Simulation summary

With DFT (PBE), we obtain for tetragonal Sb2Se8I in #97 a density of 4.994 g/cm³, a mean distance to the nearest neighbour of 2.578 Å, a lattice constant a of 9.233 Å, a lattice constant c of 15.63 Å and a mean distance from the Sb site to its 8 nearest neighbours of 3.022 Å.